Simulation summary

According to DFT-LDA, a (11-20)-oriented surface of CdHg2Te3 (space group P3m1) (t_film = 6.9 Å) (remark: doubtful: it includes the strain energy of another functional's geometry) has a surface energy γ of 0.3 J/m^2.
According to RPBE, a (0001)-oriented surface of hcp elemental cadmium (t_film = 7.9 Å) has a surface energy γ of 0.1 J/m^2. Experiment gives Cd (phase not stated) a mean surface energy of 0.67 J/m² (573 K).